tetragonal Ni2 Pd1 S4 [I4₁/amd], neutral Ni monovacancy, pure-element reservoirs, 28-atom supercell by hybrid DFT (HSE06) (remark: doubtful: it includes the strain energy of another functional's geometry) => formation enthalpy 3.41 eV
monoclinic ordered SnSi₁.₅Ge₁.₅C [C2], neutral Si monovacancy (site 1 of 2), pure-element reservoirs, 30-atom supercell by DFT (PBEsol) => formation enthalpy 1.17 eV
tetragonal Al4 C1 N2 O1 [I4̄2m], neutral O monovacancy, pure-element reservoirs, 40-atom supercell by DFT (PBEsol) => formation enthalpy 6.38 eV
orthorhombic Al1 In3 N6 Sc2 [Pmm2], neutral Sc monovacancy (site 2 of 2), pure-element reservoirs, 48-atom supercell by DFT (PBEsol) (remark: doubtful) => formation enthalpy 9.07 eV